Simulation summary

CN₃Ti₄ (space group C2/m), uniaxial strain ∥ [100]: +1.6% / PBEsol / mean atomic volume: 9.5 Å³ per atom
NbVReWS8 (space group Pmm2) / r²SCAN+D3(BJ) / mean atomic volume: 17.8 Å³ per atom